Crystal & Space group & System & Theory & N(E) within ~0.4 eV of E$_F$ [states/eV per atom] \\
\hline
La$_2$Pd$_4$InSi$_3$ & P-4m2 & - & r2SCAN meta-GGA & 0.532 \\
TiAl3 & I4/mmm & Zn substituting for Ti (site 2 of 2), 25% Zn & v2-sregTM & 0.463 \\